amorphous oxide of In and Zn in the atomic ratio 5:1, nearest metal to an H on metal at an O vacancy holding two H (charge 0); LAK on r2SCAN geometries (remark: such values missed their lab check, which had only other elements; a learned potential made the glass; some sites aren't minima in HSE06; some sites include a lasting rearrangement of the glass); average magnitude of C_Q = e²qQ/h for ¹¹⁵In over 12 sites where the species is In 256 MHz; min abs(C_Q) for ¹¹⁵In over 12 sites where that atom is In 136 MHz; largest absolute ¹¹⁵In quadrupole coupling constant C_Q among 12 sites where the atom is In 398 MHz; ¹¹⁵In C_Q magnitude std. dev. (1σ, 12 In sites) 82 MHz; mean ¹¹⁵In abs(C_Q), 6 sites bonded to 4 O and 1 H 265 MHz; mean ¹¹⁵In abs(C_Q), 3 sites bonded to 5 O and 1 H 303 MHz
a-InGaZnO (In:Ga:Zn = 2:1:3), metal with a share of the trapped electrons at an O vacancy holding one H (charge -1; with two electrons trapped on metals); HSE06 on r2SCAN geometries (remark: such values missed their lab check, which had only other elements; a learned potential made the glass; most sites may ionize in a larger cell; some sites aren't minima in HSE06; some sites include a lasting rearrangement of the glass; most sites are probably less stable than at charge +1); mean abs(C_Q) of ¹¹⁵In bonded to 5 O (4 sites) 304 MHz
a-InGaZnO (In:Ga:Zn = 10:1:1), metal with a share of the trapped electrons at an O vacancy holding one H (charge -1; with two electrons trapped on metals); HSE06 on r2SCAN geometries (remark: such values missed their lab check, which had only other elements; a learned potential made the glass; most sites may ionize in a larger cell; some sites aren't minima in HSE06; some sites include a lasting rearrangement of the glass; most sites are probably less stable than at charge +1); average magnitude of C_Q = e²qQ/h for ¹¹⁵In over 33 sites where the species is In 249 MHz; min abs(C_Q) for ¹¹⁵In over 33 sites where that atom is In 102 MHz; largest absolute ¹¹⁵In quadrupole coupling constant C_Q among 33 sites where the atom is In 503 MHz; ¹¹⁵In C_Q magnitude std. dev. (1σ, 33 In sites) 91 MHz; mean abs(C_Q) of ¹¹⁵In bonded to 3 O (6 sites) 240 MHz; mean ¹¹⁵In abs(C_Q), 4 sites bonded to 3 O and 1 H 198 MHz